Q: What does DFT (r2SCAN) give for Y2Mg3UN6 (space group C2/m)?
A: The electron density of states mass is 6.0 m_e, the effective density of conduction states at 300 K is 3.6e+20 per cm³, the distance to the next conduction band is 0.63 eV, the hole mass is 1.4 m_e, the hole density of states mass is 2.5 m_e and the effective density of valence states at 300 K is 9.9e+19 per cm³.